First-principles data

formula	symmetry	method	remark	mixing enthalpy with respect to Pm-3m Pd3Sn and Pm-3m Cu3Sn [meV atom⁻¹]
Cu2PdSn	P4/mmm	mBEEF	doubtful: it includes the strain energy of another functional's geometry	-43.04